Calculated properties

| crystal | space group | method | computed bandgap energy [eV] |
|---|---|---|---|
| RbSbSc2Se5 | P21/m | HSE06 | 1.8 |